Computed values

Within DFT-r2SCAN, Zn migration by the vacancy mechanism in NiAl (space group Pm-3m) (on Ni's site, paired with a vacancy of Ni, rich limits set by the pure elements or spontaneous vacancies, ignoring other compounds) (remark: this method missed its lab check; an upper bound; diffusion in real samples may be far faster) is found to have a Ni-rich activation energy for diffusion via equilibrium vacancies of 3.87 eV and an Al-rich activation energy for diffusion via equilibrium vacancies of 2.81 eV.
An O atom (neighbours Ga at 1.94 Å (which has 5 O), Ga at 1.97 Å (4 O), Ga at 2.03 Å (6 O), Ga at 2.06 Å (5 O)) in amorphous Ga2O3 (defect-free, quenched sample 2, 1 eV broadening, energy scale calibrated to ZnO's measured peak) was studied in r2SCAN with a full core hole (remark: not checked against measurements; a learned potential made the glass), where its O K-edge XAS peak cross-section (1st of 2 peaks) equals 1.51 Mb and its oxygen K-edge photoabsorption cross section at peak 2 of 2 equals 0.78 Mb.